DFT results

## Al2TeSe2 (P1, triclinic)
HSE06 results
calculated band gap: 2.9 eV

## Zr3NbGa2C2 (P3m1, trigonal)
GGA-PBEsol results
calculated band gap: 0.0 eV

## Ni2Ge (P4/nmm, tetragonal), +2% (001) biaxial strain
LDA results
calculated band gap: 0.0 eV

## PrCoC2 (Cc, monoclinic)
HSE06 results
remark: doubtful
calculated band gap: 0.3 eV

## TaCoTe2 (P2_1/c, monoclinic), at 6 GPa
HSE06+D3(BJ) results
calculated band gap: 0.0 eV

## ScPtCo2 (P4/mmm, tetragonal)
r2SCAN+SOC results
calculated band gap: 0.0 eV

## wurtzite MgTe, under +1.8% shear between [1-100] and [11-20]
GGA-PBEsol results
calculated band gap: 2.4 eV
expt.: unstrained MgTe (β, wurtzite, P63mc): band gap = 3.49 eV (direct)

## Y2NiAl4Ge2 (I4/mmm, tetragonal)
HSE06 results
calculated band gap: 0.0 eV